DFT results

According to HSE06 on r2SCAN geometries, an O atom (bonded to 2 In and 1 Ga; 2.47 Å from the defect) at interstitial H (charge -1; as a hydroxyl; nearest metals Ga at 2.4 Å, Zn at 2.6 Å, In at 2.8 Å, Zn at 3.3 Å and Zn at 3.4 Å) in underdense amorphous InGaZnO4 of density 4.75 g/cm³ (remark: such values missed their lab check; a learned potential made the glass; metals trap two of the electrons, and in HSE06 such forms are almost never as stable as charge +1; includes a lasting rearrangement of the glass) has a nuclear quadrupole coupling constant C_Q of ¹⁷O of 4.75 MHz.